DFT results

Ag₈Al (I4/mmm) by r2SCAN+SOC → electronic density of states near the Fermi level (within about 0.2 eV) 0.264 states/eV per atom
δ′-niobium nitride (P6₃/mmc), under biaxial strain of +1% in the (112̄0) plane, other dimensions fixed by PBEsol+DMFT → computed energy band gap 0.00 eV [experimental value: unstrained NbN (δ, cubic, Fm-3m): band gap 0 eV (a metal, no gap)]
Mg₅Se₂Te₃ (I4̄m2) by rMS-RPBEl → formation energy from the elements -1.05 eV atom⁻¹
Be₂Si₂P₃Sb (C2), using the Be₂Si₂P₃As cell parameters by DFT-HSE06 → computed energy band gap 1.18 eV
RbK₄CuO₂S (P4/mmm) by HISS+SOC → volume per atom 27.0 Å³ per atom
ZrPtCoAl (F-43m) by HISS (remark: not the ground state; without LO-TO splitting) → highest-frequency Γ mode without LO–TO splitting 271 1/cm
Sr4SbBiO (I4mm) by DFT-HSE06 (remark: without LO-TO splitting) → highest-frequency Γ mode without LO–TO splitting 275 1/cm
Hf2Zr2GeSi (C2) by DFT-PBEsol → volume per atom 18.8 Å³ per atom
CuIn₄ (Pm3̄m) by HISS+SOC (remark: doubtful) → electronic density of states near the Fermi level (within about 0.2 eV) 0.333 states/eV per atom
MgNiCuSn (F-43m) by PET-OMat-S (machine-learned potential) → longitudinal wave velocity of the polycrystalline aggregate 4.443 km/s, polycrystalline shear wave velocity 2.148 km/s, θD from the mean sound velocity 289.4 K
BeZnTe₂ (P3m1), under biaxial strain of -2.25% in the (0001) plane, other dimensions fixed by M05 → computed Eg (direct) 3.639 eV
KLaTe₂ (R3̄m) by r2SCAN+D4 → static εr 11.8